DFT results

## AlRu (P63/mmc, No. 194)
DFT-r2SCAN results
incompressibility: 208 GPa
experimental value: AlRu (Pm-3m): bulk modulus 208 GPa

## NbTiN2 (R3m)
PET-MAD-S 1.6 (machine-learned potential) results
incompressibility: 211 GPa

## LaIr2Si2 (I4/mmm, No. 139)
DFT-PBEsol results
incompressibility: 166 GPa

## chalcopyrite CdSnAs2
DFT-PBEsol results
incompressibility: 55 GPa

## zinc blende ZnTe, +0.5% biaxial strain in the (111) plane
DFT-PBEsol results
incompressibility: 50 GPa
experimental value: unstrained ZnTe (zincblende, F-43m): bulk modulus 51 GPa

## ZrTi2NbN4 (P4mm)
DFT-PBEsol results
incompressibility: 292 GPa

## TaNbC2 (P4/mmm)
DFT-PBEsol results
incompressibility: 333 GPa

## perovskite KMgH3, -1.5% uniaxial strain along [111]
DFT-PBEsol results
incompressibility: 39 GPa

## L21 YPd2Sn
DFT-PBEsol results
incompressibility: 125 GPa

## rock-salt RbBr (Fm-3m)
DFT-PBEsol results
incompressibility: 14 GPa
experimental value: bulk modulus 13 GPa (NaCl structure, 298 K, adiabatic)

## MgCdO2 (P4/mmm)
PET-OMAD-S (machine-learned potential) results
incompressibility: 149 GPa

## pyrite-type RuS2
PET-OMAD-S (machine-learned potential) results
incompressibility: 173 GPa